{"compound": "single Ni adatom at a square-microfacet (A-type) step on the Cu(111) surface", "method": "r²SCAN+rVV10", "remark": "this method missed its lab check on barriers", "terrace migration energy for hopping, upper terrace [eV]": 0.062, "migration barrier along the step bottom, by hopping [eV]": 0.417, "downhill hopping barrier across the step, from the upper edge [eV]": 0.639, "ES barrier for descent by hopping, E_saddle(step) − E_saddle(terrace) [eV]": 0.582, "downhill exchange barrier at the step, from the upper edge [eV]": 0.353, "ESB for descent by exchange (descent transition state relative to terrace transition state) [eV]": 0.295}